First-principles data

formula & space group & case & method & result \\
\hline
SnSb2Te4 & R-3m & 2D sheet, 2 layers & rev-vdW-DF2 & average distance from each atom to its closest neighbor 3.078 Å; vertical height h between the lowest and highest atoms 25.00 Å; average interlayer spacing 13.87 Å \\
VTaN2 & Imm2 & (100) surface plane, 7.1 Å film & GGA-PBEsol & average distance from each atom to its closest neighbor 2.041 Å; slab thickness d between the centres of the outermost atoms 5.632 Å; min. internuclear distance 1.955 Å \\
MgBaGe & P4/nmm & (100) surface plane, 4.6 Å film & GGA-PBEsol & average distance from each atom to its closest neighbor 2.852 Å; slab thickness d between the centres of the outermost atoms 3.501 Å; min. internuclear distance 2.695 Å \\
tantalum digermanide & P6_222 & (0001) surface plane, 11.3 Å film & GGA-PBE & average distance from each atom to its closest neighbor 2.617 Å; slab thickness d between the centres of the outermost atoms 9.521 Å; min. internuclear distance 2.568 Å \\